DFT results

According to DFT (r2SCAN), CaNi₂Rh₃ (#191) has a ΔHf of -0.13 eV atom⁻¹.

According to r2SCAN+rVV10, Sr5Cd12SnAs12 (P-31m) has a V/N of 25.2 Å³ per atom.

According to DFT (r2SCAN), Er₈Os₅Cu₃ (#221) has a ΔHf of -0.34 eV atom⁻¹.

At the DFT (r2SCAN) level, ZrWMo(301) surface (#74) shows a WF of 3.76 eV.

According to DFT (r2SCAN), TbLu₃Fe₄Si₈ (#25) has a volumetric mass density of 7.26 g/cm³, an energy above the convex hull of competing phases of 56 meV atom⁻¹ and a Fermi-level density of states of 0.28 per eV per atom.

At the hybrid DFT (HSE06) level, PbCd₂Br₆ (#166) shows a calculated band gap of 3.34 eV.

At the DFT (r2SCAN) level, GdZr6VO16 (P1) (remark: the magnetic order is undecided) shows a maximum atomic magnetic moment μ_max of 6.84 Bohr magnetons, a volume magnetization μ0M of 0.28 T and an E(lowest non-FM order) − E(FM) of 0.0 meV per magnetic atom.

According to r2SCAN+rVV10, aluminium telluride (#9) has a ΔHf of -0.52 eV atom⁻¹. In the lab, Al2Te3 (phase not stated) shows a formation enthalpy of -78 kcal/mol (298 K, combustion microbomb calorimetry).

At the r2SCAN+U+rVV10 level, Ba₃NiO₄ (#148) shows an elongation of the Wulff polyhedron of 1, a degree of flatness of the equilibrium particle shape of 1.2, a relative area of the most exposed facet family in the Wulff construction of 21 %, a Wulff-shape surface energy Σγ_hkl A_hkl/ΣA_hkl of 0.86 J m⁻², an E_form (5 nm NP) of -2.293 eV atom⁻¹ and an equilibrium crystal shape (ECS) sphericity Ψ of 0.95.

According to DFT (r2SCAN), Pr₂Ti₂O₅S₂ (#139) has a ΔHf of -3.14 eV atom⁻¹.

According to DFT (PBEsol), Mg₂V₅B₁₂ (#166) has a B0 of 213 GPa.

According to G0W0 with spin-orbit coupling, CsAgZrSe₂S (#63) has a calculated band gap of 1.50 eV.